First-principles data

* Zn$_4$MgSe$_2$STe$_2$ (Cm, #8): r2SCAN+D3(BJ) (remark: doubtful: it includes the strain energy of another functional's geometry) mixing enthalpy with respect to Cm MgZn$_4$Se$_3$Te$_2$ and Cm MgZn$_4$S$_3$Te$_2$ 2.196 meV atom⁻¹